Calculated properties

With r2SCAN+rVV10, we obtain for the etch step (*O)3Si(OH) + HCOOH(g) → (*O)2Si(OCHO)(OH) + *OH (HCOOH breaking the Si-O back bond) on α-cristobalite SiO2(101) surface with 4.9 single silanols/nm² (1.63 nm² cell) (remark: so low a frequency is only rough) a transition-state imaginary frequency ν‡ (lower limit) of 69 cm⁻¹.